Simulation summary

1. Ru5PtGa6 [Immm, orthorhombic]: r²SCAN mean Bader basin volume (Ru) 16.2 Å³, mean Bader basin volume (Pt) 18.4 Å³, mean Bader basin volume (Ga) 10.7 Å³
2. Gd3NiAlS7 [P63]: r²SCAN mean Bader basin volume (Gd) 16.5 Å³, mean Bader basin volume (Ni) 10.4 Å³, mean Bader basin volume (Al) 4.9 Å³, mean Bader basin volume (S) 26.3 Å³
3. MgZnSi [Pnma, orthorhombic]: r²SCAN mean Bader basin volume (Mg) 6.4 Å³, mean Bader basin volume (Zn) 16.2 Å³, mean Bader basin volume (Si) 28.1 Å³
4. YMg4Cu [Cmmm, orthorhombic]: r²SCAN mean Bader basin volume (Y) 18.5 Å³, mean Bader basin volume (Mg) 18.5 Å³, mean Bader basin volume (Cu) 39.7 Å³